Simulation summary

crystal, symmetry, system, functional, density of states within about 0.2 eV of the Fermi level [states/eV per atom]
Ba2BiNbO6, "P4/mmm, No. 123", under an applied pressure of 2 GPa, DFT (PBEsol), 0.132